Calculated properties

crystal & case & method & remark & result \\
\hline
first intermediate in the aqueous oxidation of the Si-Sn bond of Si(OH)3-SnH3 (a cluster model of SiGeSn) by peracetic acid & 3 further explicit waters, etchant at 1 mol/L, multistep oxidation; at this point: adduct & B3LYP-D4/C-PCM & - & Si–Sn distance to the leaving group 2.752 Å \\
aqueous-phase conversion of [GeF(OH)$_{4}$]⁻ to [GeF(OH)$_{5}$]²⁻ that consumes H$_{2}$O and liberates H⁺ & - & r2SCAN-D4/SMD//B3LYP-D4 with no outer waters and a literature proton hydration energy & the same calculation in ωB97M-V/SMD missed its lab check; the method's mean absolute error on like measurements is 4.0 log units & −log₁₀ K$_{a}$ (T = 25 °C) 18.9 \\
Σ97 (978)[11-2] symmetric tilt grain boundary in bcc W & - & r2SCAN meta-GGA & - & minimum W-W distance 2.43 Å \\
freestanding (001)-oriented HfO$_{2}$ thin film 6 cation layers thick, cut from the ferroelectric orthorhombic Pca2_1 phase & polarized along c, with F⁻ and H⁺ adsorbed on the positive and negative surfaces respectively, each at a coverage of 1 per 26 Å² & PBEsol on r2SCAN+rVV10 geometries & not checked against measurements & E$_{surf}$ (mean of both faces, relative to the crystal and free HF at 0 K) 1.2 J/m^2; energy measured from the monoclinic (P21/c) bulk and a reservoir of free HF at 0 K 389.8 meV per cation; E$_{rel}$ of the parent crystal (reference: bulk monoclinic P21/c) 60.0 meV per cation \\
W/o-Hf$_{0.5}$Zr$_{0.5}$O$_{2}$/W stack in short circuit ((001)-oriented Pca2_1 film, (110)-oriented metal) & 8 cation planes thick, ordered alloy, bcc W strained to fit the film, abrupt single-domain model, polarization counted from cubic fluorite, with 1 O removed for each outermost cation at its top interface, polarized away from the top interface & PBEsol on r2SCAN+rVV10 geometries & the same calculation in HSE06 missed its lab check & electron Schottky barrier height with polarization pointing away from the interface 1.27 eV; n-type SBH (polarization into the interface) 1.64 eV; Schottky barrier for holes Φ$_{Bp}$ (P away from the contact) 2.79 eV; E$_{F}$ − E$_{V}$ at the interface that the polarisation points towards 2.42 eV \\
cyclo[C(CCH)CHCH(O)CHCH]* + O* → cyclo[C(CC)CHCH(O)CHCH]* + OH* on Ru(10$\bar{1}$1) & - & RPBE//rev-vdW-DF2 & not checked against measurements & surface reaction energy ΔE, each adsorbate in its own cell 0.59 eV \\
wurtzite GaN & vacancy–F complex (V$_\text{Ga}$–F$_\text{i}$), charge +1, spin 3/2, about C3v symmetry, nucleus: Ga with 4 N at 1.93 to 1.94 Å, 1.93 Å from the atom with the most spin, mean of 3 alike & PBEsol on HSE06 geometries & a state with opposed spins is lower; the ground state is unsure & ⁶⁹Ga nuclear quadrupole coupling eQV_zz/h 9.29 MHz; spin density integrated over the atom's Voronoi cell 0.002 electrons \\
Te-doped 3C-SiC (F-43m, 7.6×10²⁰ cm⁻³, 1.56% of C sites substituted) & neutral dopants in a periodic supercell, undoped r2SCAN lattice parameters, without SOC & r2SCAN meta-GGA & not checked against measurements & E$_{V}$(doped) − E$_{V}$(undoped) with the host cores aligned 0.017 eV; VBM spectral weight 93 %; VBM weight on Te 6.4 %; shift of the conduction band minimum on doping, referenced to the host atomic cores -0.134 eV; fraction of spectral weight preserved at the conduction band edge 97 %; Te-projected weight of the conduction-band edge 2.5 % \\
gaseous In(C5Me5)Me2 & name: dimethyl(pentamethylcyclopentadienyl)indium & binary-encounter-Bethe (BEB) theory on Hartree-Fock orbitals with an ωB97M-V threshold & not checked against measurements & maximum total ionisation cross section by electron impact 34.8 Å²; incident electron energy at maximum ionization cross section 73 eV \\
one added water molecule (whole or as two hydroxyls) in amorphous In-Zn oxide (In:Zn = 2:1) & at a site beside a void where it rests at charge 0 as two hydroxyls, with O bonded to Zn at 2.00 Å, In at 2.17 Å, In at 2.56 Å, and O bonded to Zn at 1.93 Å, Zn at 1.98 Å, In at 2.55 Å & r2SCAN meta-GGA & a learned potential made the glass; not checked against measurements, and a related check on crystals missed; one site in one model & dissociation energy ΔE$_{diss}$ (intact molecule → two hydroxyls) -0.62 eV \\
electron-induced dipolar dissociation of gaseous MoO$_{2}$Cl(OH) into MoO$_{2}$Cl⁺ and OH⁻ & - & ωB97M-V//ωB97X-D3(BJ) & not checked against measurements & minimum energy thermochemically required for the reaction at 0 K 12.23 eV \\
the reaction CH3CH* → CH2CH* + H* on Al/Rh-terminated RhAl(110) & - & harmonic transition-state theory on RPBE//rev-vdW-DF2 & - & log10(k$_{1}$/s⁻¹), forward step, T = 200 °C 7.2; log10(k$_{1}$/s⁻¹), forward step, T = 300 °C 8.2; log10(k$_{1}$/s⁻¹), forward step, T = 400 °C 8.9; common logarithm of the rate constant of the back reaction in s⁻¹ per site, at 300 °C and unit coverages 5.8 \\